Simulation summary

* aqueous reaction with reactants CH3C(O)OOH and SiH(GeH3)(SiH3)2 and products CH3COOH and SiH(GeH3)(SiH3)(OSiH3), undissociated molecules at 1 mol/L in pure water, no explicit solvent: DLPNO-CCSD(T)/CBS//B3LYP-D4 plus ωB97M-V/SMD solvation (remark: checked against only a few measurements) Gibbs free energy of reaction at 25 °C -488.4 kJ mol⁻¹
* adsorbate-free W (110) facet, C atom (in CO; bonded to O, and to 4 W of the surface) of the adsorbed product of the step CoCp(CO)2 → Co(C5H5)(CO)* + CO*, coverage 0.88 per nm²: PBEsol ΔSCF on r²SCAN+rVV10 geometries (remark: not checked against measurements; the product may have lower forms) C 1s binding energy shift vs. C bound to O and Co in gaseous CpCo(CO)2 (adsorbate-free surface's work function added) -2.98 eV
* freestanding (011)-oriented ZrO2 thin film 8 cation layers thick, cut from the ferroelectric orthorhombic Pca2_1 phase, polar axis c, with 3 H2O taken up on each face per 38 Å² cell: LDA on r²SCAN+rVV10 geometries (remark: not checked against measurements; sensitive to the arrangement of H) vacuum level of the positively polarized surface relative to the negatively polarized surface -1.89 eV
* reaction Rh(CO)* → Rh* + CO* on Rh(111) precovered with 9.9 AlCl per nm², 1.01 nm² cell: harmonic transition-state theory on r²SCAN+rVV10//rev-vdW-DF2 (remark: the same calculation in rev-vdW-DF2 missed its lab check on clean surfaces' barriers; the surface itself rearranges; the layer rearranges into a higher form than its reference, and a lower one may exist; the slab's lower magnetic state isn't used) log₁₀ of the forward rate constant kf (s⁻¹) at 200 °C 2.2, log₁₀ of the forward rate constant kf (s⁻¹) at 300 °C 4.4, log₁₀ of the forward rate constant kf (s⁻¹) at 400 °C 5.9
* gas-phase DEA reaction AlHF + e⁻ → AlH⁻ + F: ωB97M-V//ωB97X-D3(BJ) (remark: not checked against measurements) minimum energy thermochemically required for the reaction at 0 K 5.06 eV
* anatase (titania), Na atom occupying a Ti lattice site (Na(Ti)): DFT-HSE06 (remark: this charge state isn't settled) shortest Na–O bond length, q = -3 2.11 angstrom, magnitude of the Na displacement from its lattice site for defect charge -3 0.00 angstrom
* gas-phase dissociative electron attachment e⁻ + In(OiPr) → In⁻ + OiPr: r²SCAN-D4//ωB97X-D3(BJ) (remark: not checked against measurements; an atom's spin-orbit lowering may be too small) minimum energy thermochemically required for the reaction at 0 K 2.92 eV
* TiCl4/Al(CH3)3 thermal ALD process for TiAl on Al-terminated γ-TiAl(110), doses: 10 Pa for 2 s then 100 Pa for 10 s, with 5 s purges: a mean-field microkinetic model on RPBE//rev-vdW-DF2 (worse than guessing on published processes) (remark: this model missed its lab check; saturation is unsure, as dense layers rebuild the surface; etching; that may be false, as this functional puts deposition too far uphill; the amount may depend on the film's assumed reach; etching may be this functional's error) net Al loading per cycle at T = 200 °C -5.7 atoms/nm², net Ti loading per cycle at T = 200 °C -5.7 atoms/nm²
* FE PbTiO3 (tetragonal, P4mm, (001) orientation) contacted on both sides by TiN(001) electrodes shorted together, 16 cation planes thick, ending in TiO2 below and PbO above, rock-salt TiN strained to fit the film, abrupt single-domain model, polarized away from the top interface: spin-polarized r²SCAN+rVV10 on geometries relaxed without spin (remark: the same calculation in HSE06 missed its lab check; the electrode is strained by up to 8.1%; sensitive to the k-mesh; carriers spilled into the film in r2SCAN+rVV10, so barriers and fields reflect a pinned band edge, not the interface) Φn (P pointing away from the interface) -0.11 eV, conduction-band offset from the electrode Fermi level (P toward the interface) -0.28 eV, p-type SBH (polarization away from the interface) 2.10 eV, depth of the valence-band maximum below the electrode Fermi level (P toward the interface) 2.27 eV
* θ-CuAl2 in I4/mcm, Cu on Al's site: RPBE (remark: not checked against measurements) lowest eigenvalue of the elastic dipole tensor (positive for lattice expansion) -4.0 eV, intermediate eigenvalue of the elastic dipole tensor (positive for lattice expansion) -2.2 eV, highest principal component of the elastic dipole tensor, P_max (positive for expansion of the host) -0.2 eV
* low-density a-InGaZnO4 (ρ = 5.53 g/cm³), O atom (bonded to 2 In and 1 Zn at 1.86 to 2.06 Å), defect-free, quenched sample 8: r²SCAN with semicore states (remark: such values missed their lab check; a learned potential made the glass) NQCC C_Q for ¹⁷O 5.30 MHz
* wurtzite GaN in P63mc, Co on Ga's site, charge -1, 3 unpaired electrons, no free-carrier scattering, 1e20 defects/cm³, averaged over directions: PBEsol (partly with r²SCAN force constants) + T-matrix and Boltzmann transport (remark: the same calculation in r2SCAN missed its lab check on dopants that give free carriers; the defect's scattering is probably a little low; leaves out scattering by the defect's spin or reorientation) phonon thermal conductivity at 300 K with mean free paths limited to 20 nm by boundary scattering 18.2 W m-1 K-1, phonon thermal conductivity at 300 K with mean free paths limited to 100 nm by boundary scattering 45.9 W m-1 K-1, phonon thermal conductivity at 300 K with mean free paths limited to 1000 nm by boundary scattering 99.4 W m-1 K-1
* gaseous HfCl2(NMe2)2, name: dichlorobis(dimethylamido)hafnium: binary-encounter-Bethe (BEB) theory on Hartree-Fock orbitals with an ωB97M-V threshold (remark: not checked against measurements; Hartree-Fock's electronic state may differ from DFT's) total electron-impact ionization cross section at 10 eV 0.253 Å², total electron-impact ionization cross section at 12 eV 0.825 Å², total electron-impact ionization cross section at 15 eV 3.05 Å², total electron-impact ionization cross section at 20 eV 8.50 Å², total electron-impact ionization cross section at 30 eV 16.5 Å², total electron-impact ionization cross section at 50 eV 23.2 Å²
* amorphous In-Zn-O with In:Zn = 5:1, In atom (bonded to 6 O; 3.65 Å from the defect) at an O vacancy holding two H (charge 0; as two H on metals; the missing O was bonded to 3 In; nearest metals In at 2.0 Å, In at 2.1 Å, In at 2.3 Å, In at 2.8 Å and In at 3.3 Å): HSE06 on r²SCAN geometries (remark: such values missed their lab check, which had only other elements; a learned potential made the glass; the sign means little, as η is near 1) QCC C_Q for In-115 -205 MHz
* P63mc GaN containing 1.2×10²¹ cm⁻³ of Te_N substitutional defects (2.78% of N sites), periodic array of neutral dopants, at the undoped r2SCAN lattice, no spin-orbit coupling: HSE06 on r²SCAN geometries (remark: not checked against measurements) Fermi energy measured from the bottom of the conduction band in the dopant-free host with as many added electrons and a uniform neutralizing background 1.370 eV
* gaseous Sc(NH2)3, name: triamidoscandium: PBE0-D3(BJ)//ωB97X-D3(BJ) (remark: not checked against measurements; the ion is at best metastable) AEA 0.11 eV, vertical detachment energy of the anion 0.42 eV